How well do first-principles methods describe Rh3InPbS2 (R-3m)?

Lattice constant c: experiment: 13.69 Å (hexagonal) | calculated: DFT-r2SCAN 13.81 Å
Lattice constant a: experiment: 5.62 Å (hexagonal) | calculated: DFT-r2SCAN 5.688 Å